| Crystal | Space group | Functional | Elastic Debye temperature [K] |
|---|---|---|---|
| InY2Ag | P4/mmm | DFT-PBEsol | 247.3 |
| Cd3HgS3Te | Cm | Stillinger-Weber (force field) | 251.3 |
| SnGe2Si2 | Cm | PET-MAD-S 1.6 (machine-learned potential) | 343.4 |
| Ga3InAsSb2P | Pm | PET-OMAD-S (machine-learned potential) | 260.4 |
| Sc2O2S | P-3m1 | DFT-PBEsol | 629.8 |
| Au3VSSe3 | R3m | DFT-PBEsol | 169.1 |
| BaB2ZrS3O3 | P1 | DFT-HSE06 | 348.4 |
| Sc4GeO8 | C2/m | DFT-PBEsol | 538.9 |
| As2Te2Se | Immm | DFT (LDA) | 209.8 |
| ZrHf2Mo | P4/mmm | DFT-PBEsol | 225.6 |
| Pd2InF8 | C2/m | DFT-PBEsol | 254.8 |
| CsK4Cl5 | Immm | DFT-PBEsol | 200.7 |
| CsZnSb | P63/mmc | DFT-PBEsol | 190.2 |
| In3BP4 | Amm2 | DFT-PBEsol | 302.3 |
| La2Zn2AsSbO2 | P4mm | GAM | 250.2 |
| Cu2HgSnSSe3 | Cm | DFT (LDA) | 226.6 |
| Al5N2SbP2 | Cm | MACE-MPA-0 (machine-learned potential) | 443.6 |
| Hf2Ta2C3N | Pmmm | DFT-PBEsol | 555.2 |
| ZrNbTi2N4 | Pmm2 | DFT-PBEsol | 722.8 |
| RaNaSF | P4/nmm | HISS | 235.0 |
| V2Sn | I4/mmm | DFT-r2SCAN | 418.3 |
| ZrCuAl2 | P4/mmm | DFT-PBEsol | 494.1 |
| Ir2InGa | P4/mmm | DFT-PBEsol | 304.3 |
| La2ZnSi | Fm-3m | DFT-PBEsol | 243.0 |